Calculations on Sr8RhPt2 in C2/m with DFT-r2SCAN yield a resistivity times mean free path along worst axis of 54.9 ×10⁻¹⁶ Ω m².
With DFT-r2SCAN, we obtain for Li6KSbO6 in R-3m, rhombohedral a quadrupole coupling size (Li) of 0.208 MHz, a highest NQR line (Li) of 0.105 MHz, a field gradient Vzz (Sb) of 3.10 ×10²¹ V/m², a field gradient's asymmetry (Sb) of 0.00, a quadrupole coupling size (Sb) of 40.7 MHz and a highest NQR line (Sb) of 12.2 MHz.
Calculations on CdCuAg2Br6 in P1, triclinic with r2SCAN+rVV10 yield a hole mass (at 13° from [10−1]) of 2.7 m_e, a hole mass (at 12° from [111]) of 4.0 m_e and a hole mass (at 14° from the normal to the ac plane) of 12 m_e.
With DFT-r2SCAN, we obtain for W2AcYN6 in C2/c, monoclinic an electron effective mass of 2.70 m_e.
With r2SCAN+rVV10, we obtain for ReCs2Br2Cl4 in I4/mmm, tetragonal a field gradient Vzz (Cl) of 14.3 ×10²¹ V/m², a field gradient's asymmetry (Cl) of 0.03, a quadrupole coupling size (Cl) of 28.3 MHz and a highest NQR line (Cl) of 14.2 MHz.
With DFT-r2SCAN, we obtain for GaAu3Ag4 in Immm, orthorhombic a reflectance (450 nm) of 65 %, a reflectance (550 nm) of 86 %, a reflectance (633 nm) of 88 % and a reflectance (650 nm) of 89 %.
With r2SCAN+rVV10, we obtain for Na3Ac2PuTe6 in C2/m a magnetic moment of 0.42 μB/atom.
Calculations on Ba3Cu3Zn8 in Immm with DFT-r2SCAN yield a states at the Fermi level per eV per atom of its element (Ba 5d) of 0.94, a states at the Fermi level per eV per atom of its element (Cu 3d) of 0.078 and a states at the Fermi level per eV per atom of its element (Zn 3d) of 0.008.
With r2SCAN+U+rVV10, we obtain for MoNaKBr6 in P-31c, trigonal a mean spins with what they induce (Mo) of 2 μB.
Calculations on Mo2O3 in R-3c, rhombohedral with r2SCAN+U yield an electron density of states mass of 5.8 m_e, an effective density of conduction states at 300 K of 3.5e+20 per cm³, a distance to the next conduction band of its spin of 0.00 eV, a hole mass of 3.5 m_e, a hole density of states mass of 11 m_e and an effective density of valence states at 300 K of 9.3e+20 per cm³.
Calculations on Ta4AuC2S in P-6m2 with DFT-r2SCAN yield a permittivity at 633 nm (ε1) of -5.2 and a permittivity at 633 nm (ε2) of 20.
Calculations on SnAgLa in P6_3/mmc, hexagonal with DFT-r2SCAN yield an electrons per atom (filled shells, Sn 5s) of 1.4, a band centre from the Fermi level (filled shells, Sn 5s) of -7.50 eV, an electrons per atom (filled shells, Sn 5p) of 3.3 and a band centre from the Fermi level (filled shells, Sn 5p) of -1.90 eV.
Calculations on Ta2CTe2 in R-3m, rhombohedral with r2SCAN+rVV10 yield a permittivity at 633 nm (ε1) of 5.0 and a permittivity at 633 nm (ε2) of 10.
Calculations on VRbOF4 in P2_1/c, monoclinic with DFT-r2SCAN yield a mean Bader charge (Rb) of 0.94 e, a mean Bader charge (V) of 2.46 e, a mean Bader charge (O) of -0.72 e and a mean Bader charge (F) of -0.67 e.
With r2SCAN+rVV10, we obtain for Np2PaNa3Te6 in C2/m, monoclinic a mean Bader basin volume (Na) of 10.1 Å³, a mean Bader basin volume (Pa) of 24.2 Å³, a mean Bader basin volume (Np) of 24.1 Å³ and a mean Bader basin volume (Te) of 47.6 Å³.
With r2SCAN+U, we obtain for TiFeBi2O6 in Pm, monoclinic a magnetic moment of 0.00 μB/atom.